{"compound": "CaRh2O4", "space_group": "Fd-3m", "method": "r2SCAN", "bulk modulus [GPa]": 175}
{"compound": "ZnPb2TeO6", "space_group": "#12", "method": "r2SCAN", "electrons per atom (filled shells, Pb 6s)": 1.9, "band centre from the valence band top (filled shells, Pb 6s) [eV]": -5.37, "electrons per atom (filled shells, Pb 6p)": 0.9, "band centre from the valence band top (filled shells, Pb 6p) [eV]": -3.16, "electrons per atom (filled shells, Zn 3d)": 9.9, "band centre from the valence band top (filled shells, Zn 3d) [eV]": -4.72}
{"compound": "Fe2SrBaO6", "space_group": "#123", "method": "r²SCAN+U", "elastic constant (C11) [GPa]": 263, "elastic constant (C12) [GPa]": 106, "elastic constant (C13) [GPa]": 102, "elastic constant (C33) [GPa]": 263, "elastic constant (C44) [GPa]": 111, "elastic constant (C66) [GPa]": 114}
{"compound": "ScRhPdBi", "space_group": "F-43m", "method": "r2SCAN", "mean Bader basin volume (Sc) [Å³]": 10.8, "mean Bader basin volume (Rh) [Å³]": 20.8, "mean Bader basin volume (Pd) [Å³]": 19.3, "mean Bader basin volume (Bi) [Å³]": 21.7}
{"compound": "Pt5CoAs", "space_group": "#123", "method": "r2SCAN", "states at Fermi level with spin-orbit coupling [per eV per atom]": 0.44}
{"compound": "AlZn3Sc4", "space_group": "#166", "method": "r2SCAN", "mean Bader basin volume (Sc) [Å³]": 12.4, "mean Bader basin volume (Zn) [Å³]": 24.4, "mean Bader basin volume (Al) [Å³]": 26.8}
{"compound": "WGd2O6", "space_group": "#13", "method": "r2SCAN", "bulk over shear modulus": 2.16, "longitudinal sound speed [km/s]": 5.48, "transverse sound speed [km/s]": 2.93, "mean sound speed [km/s]": 3.28, "Debye temperature [K]": 416, "minimum lattice thermal conductivity [W/(m K)]": 1.1}
{"compound": "C24H26N6O4", "space_group": "#2", "method": "r²SCAN+rVV10", "electron density of states mass [m_e]": 7.8, "effective density of conduction states at 300 K [per cm³]": 5.5e+20, "distance to the next conduction band [eV]": 0.00, "hole mass [m_e]": 12, "hole density of states mass [m_e]": 11, "effective density of valence states at 300 K [per cm³]": 9.5e+20}